HSE06 gives a (011̄20)-oriented surface of Al₄CdSb₄S (R3m) (terminated by CdS over Al₄Sb₄, from the bulk band edges) an ionization energy of 5.30 eV. HSE06 predicts that a (010)-oriented surface of GaZnAgTe₃ (Cm) (terminated by GaZnAgTe3 over GaZnAgTe3, from the bulk band edges) has an ionization energy of 5.11 eV. r2SCAN+rVV10 gives a (001)-oriented surface of ZnN₆ (P2₁/c) (terminated by N over N, N (out of 3 N), N, 2 N (out of 3 N), Zn and N, from the bulk band edges) an ionization energy of 7.36 eV. r2SCAN+U gives the (100) surface of Ca2Mn3O8 (C2/m) (ending in Ca over 4 O, from the bulk band edges) an ionization energy of 3.13 eV. r²SCAN predicts that a (110)-oriented surface of NbCuO₃ (C2/m) (terminated by O over O and Cu, from the bulk band edges) has an ionization energy of 5.81 eV. HSE06 predicts that a (011)-oriented surface of LaP₅ (P2₁/m) (terminated by P over P, P and P, from the bulk band edges) has an ionization energy of 5.04 eV. HSE06 gives a (011̄2)-oriented surface of ZrY₃O₆ (R3̄) (terminated by YO₂ over Y, from the bulk band edges) an ionization energy of 3.54 eV. r2SCAN+U gives a (112̄0)-oriented surface of FeMnBiSrO₆ (R3) (terminated by O over O and O, from the bulk band edges) an ionization energy of 6.38 eV. r²SCAN gives the (010) surface of Ag3FeF8 (P1) (ending in 2 F over 2 Ag, from the bulk band edges) an ionization energy of 6.73 eV. HSE06 gives a (111)-oriented surface of VMgCuO₄ (Cmcm) (terminated by half a plane of MgO₂ over Cu, from the bulk band edges) an ionization energy of 6.45 eV. r2SCAN+U predicts that the (100) surface of double perovskite Ba2NiMoO6 (Fm-3m) (ending in NiMoO4 over O, from the bulk band edges) has an ionization energy of 6.94 eV. HSE06 gives a (100)-oriented surface of MgCaSiO₄ olivine (terminated by Ca over 2 O, from the bulk band edges) an ionization energy of 4.92 eV. r²SCAN predicts that a (001)-oriented surface of CrY₂O₆ (C2/c) (terminated by YO over O, from the bulk band edges) has an ionization energy of 6.18 eV. r2SCAN+U predicts that a (100)-oriented surface of Fe₂MgO₄ (Cmcm) (terminated by Fe2MgO4 over Fe2MgO4, from the bulk band edges) has an ionization energy of 6.10 eV. r²SCAN gives a (100)-oriented surface of Mo₂K₂O₇ (P1̄) (terminated by O over O, from the bulk band edges) an ionization energy of 7.27 eV. r²SCAN predicts that the (0001) surface of Na2Mg(CO3)2 (R-3) (ending in Na over CO3, from the bulk band edges) has an ionization energy of 5.14 eV. HSE06 predicts that a (110)-oriented surface of SnBe₂SiP₄ (I4̄) (terminated by BeSnP₂ over P, from the bulk band edges) has an ionization energy of 5.62 eV. r2SCAN+rVV10 gives the (001) surface of InSb2S4F (C2/m) (ending in S over In, from the bulk band edges) an ionization energy of 5.94 eV. r²SCAN gives a (010)-oriented surface of SnCdCu₂SeS₃ (Cm) (terminated by half a plane of CuS over CdSnSeS, from the bulk band edges) an ionization energy of 5.62 eV. HSE06 predicts that the (001) surface of BaNd2CoS5 (I4/mcm) (ending in half a plane of S over Nd2S, from the bulk band edges) (remark: 4f levels left out) has an ionization energy of 6.60 eV. HSE06 gives the (001) surface of Sr4ScMoO8 (P2/m) (ending in 2 O over 2 Sr, from the bulk band edges) an ionization energy of 2.95 eV. r²SCAN gives a (110)-oriented surface of NbTbBa₂O₆ (I4/m) (terminated by O over 2 Ba, from the bulk band edges) (remark: 4f levels left out) an ionization energy of 4.17 eV. HSE06 gives the (010) surface of ZnGeAsP (Cc) (ending in ZnGeAsP over ZnGeAsP, from the bulk band edges) an ionization energy of 5.40 eV. HSE06 predicts that a (101)-oriented surface of AlAuSe₂ (P4₂/m) (terminated by Se over AlSe, from the bulk band edges) has an ionization energy of 6.71 eV.